crystal	space group	method	DOS(E$_{F}$) [per eV per atom]
Sc$_{2}$Au$_{8}$Ga intermetallic	Immm	r²SCAN	0.27
Mg3Ag2Zn4	C2/m	r²SCAN	0.22
Pt$_{6}$AgSb (platinum silver antimonide)	Fm$\bar{3}$m	r²SCAN	0.64
AgCuSnSe$_{4}$ (silver copper tin selenide)	Imma	r²SCAN	0.46